Computed values

Within HSE06 on r2SCAN+rVV10 geometries, polar orthorhombic (Pca21) Hf0.5Zr0.5O2 with Y on 6.25% of the cation sites and Ta on 6.25% of the cation sites (clamped to the polar phase's (001) plane at +2% biaxial strain, in its own lowest orientation, one quasi-random Hf14Zr14Y2Ta2O64 cell) (remark: not checked against measurements) is found to have a highest filled level relative to the polar Pca21 film's (aligned at the anions) of -0.02 eV and a lowest empty level relative to the polar Pca21 film's (aligned at the anions) of 0.00 eV.
An O atom (bonded to 2 In and 1 Ga; 3.71 Å from the defect) at an O vacancy holding one H (charge -1; as H on metal; the missing O was bonded to 2 In and 2 Ga; nearest metals Ga at 1.8 Å, In at 2.4 Å, Ga at 2.5 Å, In at 3.1 Å and In at 3.3 Å) in amorphous In-Ga-Zn-O (In:Ga:Zn = 2:3:1) was studied in r²SCAN (remark: such values missed their lab check; a learned potential made the glass; it may ionize in a larger cell; metals trap two of the electrons, and in HSE06 such forms are almost never as stable as charge +1), where its quadrupole coupling C_Q of ¹⁷O equals 6.02 MHz and its field-gradient asymmetry η equals 0.61.
gaseous IrH2F2 (name: difluorodihydridoiridium) was studied in binary-encounter-Bethe (BEB) theory on G0W0 levels//ωB97X-D3(BJ) (remark: not checked against measurements), where its peak total electron-impact ionization cross section equals 9.25 Å² and its electron energy at the peak of the ionization cross section equals 92 eV.
Within r2SCAN ΔSCF, a Zn atom (with a share of the trapped electrons; neighbours O at 1.94, 1.94 and 2.03 Å; nearest metal Ga at 2.36 Å; 5.75 Å from the defect) at interstitial H (charge -1; as a hydroxyl; nearest metals Ga at 2.4 Å, Zn at 2.5 Å, Zn at 2.5 Å, Ga at 2.8 Å and Ga at 3.0 Å) in amorphous GaZnO_x (Ga/Zn = 1/1) (remark: not checked against measurements; a learned potential made the glass; metals trap two of the electrons; without the cell's charged background, about 0.2 eV higher per unit of positive charge) is found to have a core-level Zn 2p binding-energy shift (relative to its element's mean in the defect-free film) of -0.65 eV.
Within PBEsol on r2SCAN geometries, Re(Zr) in zirconium disilicide (Cmcm) (remark: not checked against measurements) is found to have a solution energy (against bulk Re and bulk Zr) of 3.34 eV.
the elementary step SiCl4* → SiCl3* + Cl* on the Cl-precovered (4.4 per nm²) Si-terminated Mo3Si(110) surface (slab cell with a surface area of 1.35 nm²) was studied in harmonic transition-state theory on RPBE//rev-vdW-DF2 (remark: DFT didn't follow the whole path), where its log10 of the backward rate constant in s⁻¹ (300 °C, per site at unit coverages) equals 0.0.
the Si(OH)(CH3)(OSiH3)2 + NH2OH reaction yielding CH4 + Si(OH)(ONH2)(OSiH3)2 in water (solutes in molecular (undissociated) form, 1 M in pure water, implicit solvation only) was studied in ωB97M-V/C-PCM//B3LYP-D4 (remark: checked against only a few measurements), where its Gibbs energy of reaction at 25 °C equals -89.1 kJ/mol.
An O atom (bonded to 2 In and 1 Ga; 3.52 Å from the defect) at an O vacancy with one H 4.3 Å away (charge +1; as H on metal; the missing O was bonded to 1 In and 2 Ga; the metals nearest to the vacant site are Ga at 1.9 Å, In at 2.0 Å, Ga at 2.3 Å, In at 2.9 Å and Ga at 3.5 Å) in amorphous In-Ga oxide (In:Ga = 1:2) was studied in HSE06 on r2SCAN geometries (remark: such values missed their lab check; a learned potential made the glass), where its quadrupole coupling C_Q of ¹⁷O equals 6.46 MHz.
Within r²SCAN, an O atom (bonded to 1 In and 3 Zn; 3.04 Å from the defect) at interstitial H (charge +1; as a hydroxyl; nearest metals Zn at 2.5 Å, Zn at 2.5 Å, Zn at 2.5 Å, Zn at 2.6 Å and Zn at 2.8 Å) in amorphous In-Ga-Zn oxide (In:Ga:Zn = 5:1:6) (remark: not checked against measurements; a learned potential made the glass; includes a lasting rearrangement of the glass; without the cell's charged background, about 0.2 eV higher per unit of positive charge; with the core hole its sign may differ) is found to have an initial-state O 1s binding-energy shift (relative to its element's mean in the defect-free film) of 0.07 eV and an initial-state O 1s binding-energy shift (relative to the same atom without the defect) of 0.20 eV.
The band of the Si-O stretch of O bonded to Hf and Si (one mode per cell) at the reacting site after the step O-H* + SiH3(NSi2H6) → O-SiH3* + disilazane on hydroxylated m-HfO2(-111) with 2.3 terminal and 2.3 bridging OH groups per nm² (1.3 nm² per periodic cell) was studied in rev-vdW-DF2 (remark: the product may have lower forms), where its mean length of the stretching bonds equals 1.655 Å.
Within r2SCAN on HSE06 geometries, the (N(i) + Ge(Ga)) complex in gallium nitride (charge +1, spin 1/2, about C1 symmetry, nucleus: N with 4 Ga at 1.93 to 1.96 Å, 2.82 Å from the atom with the most spin) is found to have a quadrupole coupling eQVzz/h of ¹⁴N of 0.45 MHz and a net spin on the atom (in its Voronoi cell) of 0.041 electrons.
Sc-doped antipolar orthorhombic Pbca ZrO2 with 12.5% Sc on the cation sites and 3.12% charge-compensating O vacancies on the O sites (epitaxially strained to the (111) plane of the polar phase at +2% biaxial strain, in its own lowest-energy orientation, single Zr28Sc4O62 SQS) was studied in r2SCAN+rVV10 (remark: not checked against measurements), where its shortest edge of the pseudocubic cell equals 5.084 Å, its middle edge of the pseudocubic cell equals 5.141 Å and its longest edge of the pseudocubic cell equals 5.264 Å.